DFT results

With vdW-DF2, we obtain for HNEtMe adsorbed on bare Cu(111) (intact molecule, surface coverage 1.14 nm^-2) a shortest bond length between an N atom of the adsorbate and an Cu atom of the surface of 2.30 angstrom.